According to r2SCAN+rVV10, MgCdPo2 in R3m has an atomic volume of 37.0 Å3/atom.
According to r²SCAN, La2CuRuO6 in C2/m has a density ρ of 7.15 g/cc.
According to r²SCAN, Au2Pt3Ba in P6/mmm has an atomic volume of 20.3 Å3/atom.
According to HSE06, NpNi2Tl2S4 in C2/m has a calculated E_g of 1.59 eV.
At the r2SCAN+U level, NaFeInF6 in P42nm shows an average volume of sodium atoms by Bader partitioning of 7.8 Å³, an average volume of iron atoms by Bader partitioning of 9.9 Å³, an average volume of indium atoms by Bader partitioning of 11.3 Å³ and an average volume of fluorine atoms by Bader partitioning of 15.3 Å³.
At the r2SCAN+U level, FeMn3Sr6O14 in Amm2 shows a transport spin polarization P_t of 100 %.
At the r²SCAN level, SnSrO3 in C2/m shows a hole effective mass at 3 degrees from the direction perpendicular to the ab plane of 1.1 m_e, a m_h* along b of 6.5 m_e and a hole band mass in a direction inclined at 3° to [100] of 6.7 m_e.
According to HSE06, VGaSe3 in P21/m has a calculated E_g of 1.38 eV.
At the r2SCAN+U+rVV10 level, K4Ti4OI12 in Cm shows an elastic stiffness constant C46 of 0.2 GPa.
According to r²SCAN, InIrTi2 in P4/mmm has a Ti 3d projected DOS at the Fermi level (states/eV per Ti atom) of 1.26, an Ir 5d projected DOS at the Fermi level (states/eV per Ir atom) of 0.19, an In 5s projected DOS at the Fermi level (states/eV per In atom) of 0.027 and an In 5p projected DOS at the Fermi level (states/eV per In atom) of 0.17.
At the r²SCAN level, VMg2Ac3O9 in P-3m1 shows a ΔH_f of -3.30 eV/atom.
According to r²SCAN, RhTi2C in R-3m has an average volume of titanium atoms by Bader partitioning of 8.9 Å³, an average volume of rhodium atoms by Bader partitioning of 20.6 Å³ and an average volume of carbon atoms by Bader partitioning of 12.2 Å³.
At the r²SCAN level, PaAg2LiS4 in P2/m shows an energy separation ΔE to the next valence band of 0.46 eV.
At the r2SCAN+rVV10 level, C6H4PbS2 in P21/c shows a ΔH_f of -0.03 eV/atom.
According to r2SCAN+rVV10, IrCo5La12 in C2/m has a density of states at the Fermi energy including spin-orbit interaction of 1.01 per eV per atom and a cohesive energy including spin-orbit coupling of 4.53 eV/atom.
According to r²SCAN, AlMg2Ca3 in Cmmm has an unscreened intraband plasma energy of 4.01 eV, a lowest unscreened intraband plasma energy over electric-field directions of 3.80 eV, a lowest plasmon frequency of 10.54 eV, a plasmonic quality factor −ε_1/ε_2 at 633 nm of 0.48, a solar energy absorption of an opaque layer of 33 % and a luminous transmittance T_lum for a 10 nm thin film of 36 %.